Within DD-r2SCAN, interstitial N in monoclinic ZrO2 [P21/c] (net spin 0 μB at charge -1 and 1 μB at charge -2) (remark: a lower electronic state was found; one charge is never the lowest (negative U); one vibration describes it poorly; the carrier changes its orbital on the way; the host also self-traps holes; from an extrapolated curve; such barriers missed their lab check, and real ones can be far lower) is found to have a Marcus activation energy for hole capture by the defect in charge state -2 of 0.17 eV.

Within RPBE on rescaled r2SCAN geometries, Cl_i in cubic HfN [Fm-3m] (most stable site, Cl takes a site of N and pushes that atom out, Cl next to 4 N and 6 Hf, host N displaced off the lattice sites, Cl taken from HCl with release of H2) (remark: not checked against measurements; the small cell strains the interstitial, raising its energy) is found to have an E_sol (no ZPE) of 8.33 eV and a zero-point-corrected dissolution energy (zero-point term from r²SCAN) of 8.35 eV.

Within r2SCAN+rVV10, the removal of one surface atom as H2O(g) on pristine Cu2O(111) after adsorption of 4.8 HCl/nm² (1.24 nm² cell) (remark: not checked against measurements; a rebuilt layer, which a real surface needn't reach; an upper bound) is found to have a minimum removal energy over the sites sampled, any ligands coming from the surface of 0.81 eV.

sulfur replacing one silicon atom in the topmost atomic plane of the cobalt/silicon-terminated (110) surface of CoSi2 was studied in rev-vdW-DF2, where its height of the sulfur atom over the uppermost atoms of the pristine surface equals 0.26 Å, its shift of S from its lattice site equals 0.40 Å, its nearest-neighbor S–Co distance equals 2.33 Å, its nearest-neighbor S–Si distance equals 2.43 Å, its QTAIM charge of S equals -0.68 e and its maximum host-atom displacement equals 0.17 Å.

a 6-atom Nb cluster on monolayer MoTe2 (unreacted with the surface) was studied in DFT (PBEsol) (remark: the same calculation in r2SCAN+rVV10 missed its lab check; the flat form isn't level), where its E(heaped or upright) − E(flat-lying) equals -2.31 eV.

The band of the antisymmetric Hf-N stretch of N bonded to two C and Hf (mixed with the rock of CH3 bonded to N; symmetric N-C stretch of CH3 bonded to N; one mode per cell) at the reacting site after the step O-H* + Hf(NMe2)4 → O-Hf(NMe2)3* + HNMe2 on OH/H-terminated Ge(100)-(2×1) (one of each per dimer, all OH on the same side of the dimer row) (1.3 nm² cell) was studied in DFT (PBEsol) (remark: not checked against measurements; another conformer than in r2SCAN+rVV10; the product may have lower forms), where its infrared intensity I⊥ (per cell, field perpendicular to the surface plane) equals 1.4 km/mol.

Ir on Ga's site in zinc-blende GaP [F-43m] (net spin 1 μB at charge +1 and 0 μB at charge 0) was studied in DD-r2SCAN (remark: the spin is unsure; a lower electronic state was found; such barriers missed their lab check, and real ones can be far lower), where its Marcus activation energy for hole capture by the defect in charge state 0 equals 0.23 eV.

A Si atom (bonded to 2 F, and to O and Ru of the surface) of intact adsorbed SiF2 on O-precovered Ru(0001) (0.25 ML, hcp sites, 2×2) (coverage 0.99 per nm²) was studied in RPBE ΔSCF on r2SCAN+rVV10 geometries (remark: not checked against measurements; a bond of the surface opens), where its XPS chemical shift of Si 2p3/2 vs. Si bonded to 2 F in SiF2(g) (adsorbate-free surface work function added) equals -4.12 eV.

The 108 O atoms in amorphous indium gallium oxide with an atomic In:Ga ratio of 2:1 (defect-free, quenched sample 7) was studied in r2SCAN meta-GGA (remark: not checked against measurements; a learned potential made the glass), where its site-to-site standard deviation of the initial-state oxygen 1s core-level shift equals 0.39 eV, its minimum initial-state O 1s binding energy shift relative to the mean equals -0.86 eV and its highest initial-state O 1s core-level shift (CLS) with respect to the atoms' mean binding energy equals 0.89 eV.

Within r2SCAN meta-GGA, a Zn atom (neighbours O at 1.93, 1.96 and 1.98 Å; H at 1.76 Å; nearest metal Ga at 2.97 Å; 1.76 Å from the defect) at an O vacancy holding one H (charge 0; as H on metal; the missing O was bonded to 2 Ga and 1 Zn; nearest metals Ga at 1.8 Å, Ga at 1.8 Å, Zn at 1.9 Å, Zn at 3.3 Å and Zn at 3.4 Å) in amorphous Ga-Zn oxide (Ga:Zn = 1:5) (remark: a learned potential made the glass; it may ionize in a larger cell; this form is never the stable one in HSE06) is found to have an atomic s spin population ρs in the PAW sphere of -0.002 electrons, a p contribution to the atom's net spin in its projector augmented-wave (PAW) sphere of 0.001 electrons and a nd↑ − nd↓ in the atom's PAW sphere of 0.009 electrons.

Within DFT (PBEsol), the band of the Si-F stretch of F bonded to Si (mixed with the antisymmetric Si-N stretch of NH bonded to two Si; motion of the slab's own bonds; 9 modes per cell) on β-Si3N4(0001) with 6.0 F and 6.0 NH per nm² (1.5 nm² cell) (remark: not checked against measurements) is found to have an infrared intensity I⊥ (per cell, field perpendicular to the surface plane) of 260 km/mol.

the Cl-transfer step from adsorbed MoOCl3 to the Mo(321) surface, MoOCl3* → MoOCl2* + Cl* was studied in harmonic transition-state theory on optB88-vdW//rev-vdW-DF2 (remark: the same calculation in rev-vdW-DF2 missed its lab check on barriers; it probably has a faster way to split; no saddle, as the path falls straight to the products), where its decadic logarithm of the forward rate coefficient in s⁻¹ at 200 °C equals 12.1.

Within ωB97X-D3(BJ), the reactant complex (RC) of the protolysis Zr(CH3O)3Cl(g) + CH3OH(g) → Zr(CH3O)4(g) + HCl(g) (singlet) is found to have a relative entropy at 298 K and 1 bar (vs. separated reactants) of -148.8 J/(mol K) and a net charge of the first reactant fragment from Hirshfeld population analysis of -0.21 e.

the gas-phase abstraction RuCl2(CO)3 + CH3 → RuCl(CO)3 + CH3Cl was studied in transition-state theory with Eckart tunneling on ωB97M-V//ωB97X-D3(BJ) (ωB97X-V for some structures) (remark: not checked against measurements), where its log10 of the high-pressure-limit rate constant (cm³ molecule⁻¹ s⁻¹) at 100 °C equals -15.5, its log10 of the high-pressure-limit rate constant (cm³ molecule⁻¹ s⁻¹) at 200 °C equals -15.1, its log10 of the high-pressure-limit rate constant (cm³ molecule⁻¹ s⁻¹) at 300 °C equals -14.8 and its log10 of the high-pressure-limit rate constant (cm³ molecule⁻¹ s⁻¹) at 400 °C equals -14.5.

The Ti_Rh-N_i pair in cubic Rh [Fm-3m] (108-site supercell, 2.03 Å apart, sharing 4 host neighbours, N beside 5 Rh) was studied in PBEsol on rescaled r2SCAN geometries (remark: not checked against measurements; the interaction reaches far, so further shells and periodic images may matter), where its binding energy Eb (positive values indicate an attractive interaction) equals 0.406 eV.

Within r2SCAN+rVV10, the reaction Si-Si + HCl → Si-Cl + H-Si of one molecule with one Si-Si bond in hydrogenated amorphous silicon, with 10% H (modelled as H12Si108) (at one 2.43 Å bond picked for a low product, with the attacked Si bonded to 4 Si, and the leaving Si to 4 Si at angles of 62°, 91° and 119° to the bond) (remark: this method missed its lab check on reaction energies; a learned potential made the glass; some cells of the glass have a lower form; the molecule falls apart with no barrier) is found to have a free energy change of the reaction at 25 °C with every gaseous species at 1 bar of -1.23 eV, a free energy change of the reaction at 400 °C with every gaseous species at 1 bar of -0.62 eV and a free energy change of the reaction at 900 °C with every gaseous species at 1 bar of 0.15 eV.

Within r2SCAN meta-GGA, Ta at the coincidence boundary between Rh (111) and hexagonal wurtzite AlN (000-1) terminated by N (one solute atom per 0.75 nm², matched at 4:3 surface cells, rotated by 30°, AlN strained by -0.1% and -0.1%) (remark: not checked against measurements; an idealized interface, with no sites tried inside the AlN; includes a transfer of charge that parted faces wouldn't have) is found to have an E_seg^FS, solute from a bulk substitutional site in Rh to the AlN fracture surface (negative = binding) of -1.31 eV.

Within r2SCAN+rVV10, the band of the Si-O stretch of O bonded to Hf and Si (mixed with the Si-O stretch of OH bonded to Si; the lower in wavenumber of 2 such; 4 modes per cell) at the reacting site after the step O-H* + (O)2Hf(C5H5)(NMe2)* → (O)3Hf(C5H5)* + HNMe2 (earlier: HfCp(NMe2)3 binds at O-H and loses NMe2 as HNMe2, then the grafted group loses NMe2 as HNMe2 to another O-H) on a-SiO2 surface at a coverage of 4.1 OH/nm² (1.5 nm² cell) (remark: not checked against measurements; one small patch, and a learned potential made the glass; the product may have lower forms) is found to have an infrared intensity I⊥ (per cell, field perpendicular to the surface plane) of 110 km/mol.

SiH3(NMe2) adsorbed on bare TiC(100) (coverage 0.82 per nm², reacted: split into SiC2H8N (on C and Ti) and H (on C), 1 Si-H bond opened) was studied in r2SCAN+rVV10 (remark: this method missed its lab check; other products may be lower), where its ΔE_ads, reactive, from the gas phase (exothermic < 0) equals -2.74 eV.

the reaction Al(CH3O)(CH3)* → Al(CH3)* + CH3O* on Al-terminated D023-ZrAl3(110) was studied in rev-vdW-DF2 (remark: this method missed its lab check), where its barrier height from the adsorbed reactant to the transition state equals 0.58 eV.

Within r2SCAN ΔSCF, an O atom (neighbours Zn at 1.95 Å (which has 4 O), Zn at 1.98 Å (3 O), In at 2.08 Å (5 O), Zn at 2.23 Å (5 O); 2.74 Å from the defect) at an O vacancy with one H 4.2 Å away (charge -1; as H on metal; the missing O was bonded to 2 In, 1 Ga and 1 Zn; the metals nearest to the vacant site are In at 1.6 Å, In at 2.0 Å, Zn at 2.2 Å, Ga at 3.3 Å and Ga at 3.4 Å) in amorphous InGaZnO4 (a-InGaZnO4) (remark: not checked against measurements; a learned potential made the glass; metals trap two of the electrons, and in HSE06 such forms are almost never as stable as charge +1; without the cell's charged background, about 0.2 eV higher per unit of positive charge) is found to have a core-electron binding energy shift ΔCEBE of O 1s from the O mean in the defect-free film of -0.33 eV.

Within HSE06 ΔSCF, an Al atom (bonded to 4 O at 1.73 to 1.82 Å; 3.2 Å from the defect's centre; 1.6 Å into the amorphous Al2O3 from the interface at the Ga face (0001) of GaN) at an O vacancy with added H (charge +3; 2.7 Å into the amorphous Al2O3 from the interface at the Ga face (0001) of GaN) in a stack of Al2O3-covered GaN(0001) (remark: atoms' shifts narrowly missed their lab check; one small model of the interface; the glass has partly ordered; includes a wider rearrangement of the stack; atoms move off their sites; the passivant doesn't stay bonded at the defect; the frozen core made Al's shifts 12% off in test molecules) is found to have an Al 2p core-level shift with respect to the mean binding energy in the interior of a-Al2O3 without the defect of 0.50 eV.

Within r2SCAN+rVV10, a single Pt adatom on a WS2 monolayer is found to have a shortest interatomic distance to S at the top of the lowest hopping barrier of 2.12 Å, a vertical distance above the clean surface's outermost atom at the saddle of the minimum-barrier hop of 1.76 Å, an atoms-in-molecules (AIM) charge at the saddle point of the minimum-barrier hop of -0.02 e and an abs(μ_spin) on the adatom (Hirshfeld, easiest-hop saddle) of 0.00 μB.

Within HISS, carbon substituting for oxygen together with added hydrogen near the amorphous Al2O3/amorphous InGaZnO4 interface (0.1 Å into the amorphous InGaZnO4 from interface 2) (remark: one site in one model; the glass itself may hold the carrier; the defect moves or rebonds away from this site; its depth differs with its charge; the same calculation in HSE06 missed its lab check) is found to have an ε(+3/-1) − E_VBM, a-InGaZnO4 of 3.39 eV.

N_O in ferroelectric orthorhombic HfO2 (on the O site with 4 Hf neighbours at a mean 2.18 Å, net spin 1 μB at charge 0 and 0 μB at charge -1, in a metastable form at charge 0) was studied in r2SCAN meta-GGA (remark: such barriers missed their lab check, and real ones can be far lower), where its height of the crossing point above the initial-state minimum in the configuration coordinate diagram, electron capture at q = 0 equals 1.65 eV, its Eb (Marcus), electron capture, q = 0 equals 2.05 eV, its classical h⁺ capture barrier (CCD curve crossing, q_initial = -1) equals 0.00 eV and its Marcus activation energy for hole capture by the defect in charge state -1 equals 0.00 eV.

Within rev-vdW-DF2, the RhF2 adsorbate on the RhAl(110) slab with mixed Al–Rh termination and a pre-existing adlayer of 5.9 Al(CH3) units per nm² (1.01 nm² cell) (remark: the layer rearranges into a higher form than its reference, and a lower one may exist) is found to have a q_Bader(ads) of -1.48 e, an adsorption-induced work function change of 0.23 eV and a maximum harmonic vibrational wavenumber of the adsorbate of 419 1/cm.

Intact adsorbed Ti(NMe2)4 on bare (110) face of GaAs (coverage 0.74 per nm²) was studied in r2SCAN on r2SCAN+rVV10 geometries, where its vacuum level (VL) shift due to the adsorbate, referenced to the adsorbate-free surface equals -1.48 eV.

A Zn atom (bonded to 4 O; 2.40 Å from the defect) at interstitial H (charge -1; as a hydroxyl; nearest metals Zn at 2.4 Å, Zn at 2.5 Å, Zn at 2.5 Å, Ga at 2.5 Å and Zn at 2.9 Å) in amorphous 1:1:2 indium-gallium-zinc oxide was studied in HSE06 on r2SCAN geometries (remark: such values missed their lab check; a learned potential made the glass; it may ionize in a larger cell; metals trap two of the electrons, and in HSE06 such forms are almost never as stable as charge +1), where its QCC C_Q for Zn-67 equals -18.5 MHz.

Within r2SCAN+rVV10//rev-vdW-DF2, CCCHCC adsorbed on Al/Ru-terminated RuAl(110) (remark: the same calculation in rev-vdW-DF2 missed its lab check; the slab's lower magnetic state isn't used) is found to have an energy of formation from CH4(g) and H2(g) of 7.26 eV.

Within r2SCAN ΔSCF on r2SCAN+rVV10 geometries, an I atom (bonded to Ti, and to Ir of the surface) of intact adsorbed TiI4 on clean Ir(111) (coverage 0.98 per nm²) (remark: its lab check passed, but had no case like this; partly dissociated, with a bond stretched by over 18%; at best metastable, as a reacted form is lower) is found to have an EB(I 3d5/2) (EF = 0, calibrated to one experimental line) of 619.45 eV.

Within HSE06 on r2SCAN geometries, a Ga atom (bonded to 5 O; to 4 O without the defect; 2.63 Å from the defect) at interstitial H (charge +1; as a hydroxyl; nearest metals Ga at 2.5 Å, Ga at 2.6 Å, In at 2.8 Å, Ga at 2.8 Å and Ga at 2.8 Å) in amorphous indium gallium oxide with an atomic In:Ga ratio of 1:5 (remark: such values missed their lab check; a learned potential made the glass; includes a lasting rearrangement of the glass) is found to have a nuclear quadrupole coupling constant C_Q of ⁷¹Ga of 26.7 MHz.

Within ωB97M-V//ωB97X-D3(BJ), the gas-phase protolysis Si(CH3)3(OCH3) + CH3OH → Si(CH3)2(OCH3)2 + CH4 is found to have an Eckart κ(T) for the highest transition state at T = 100 °C of 1.7, an Eckart κ(T) for the highest transition state at T = 200 °C of 1.4, an Eckart κ(T) for the highest transition state at T = 300 °C of 1.2 and an Eckart κ(T) for the highest transition state at T = 400 °C of 1.2.